DFT results

Calculations on ZrTiH2 in Pmmm (+3% uniaxial strain along [010]) with PBEsol yield a longest center-to-vertex distance in the Zr coordination polyhedron of 2.018 Å and a mean transverse strain ε_trans of -0.885 %. Calculations on the hafnium zirconium titanium nitride HfZrTiN₃ in C2/m, monoclinic (under biaxial strain of +0.5% in the (001) plane) with r2SCAN yield a longest center-to-vertex distance in the Zr coordination polyhedron of 2.294 Å and a lattice strain Δd/d0 of the (001) planes of -0.382 %.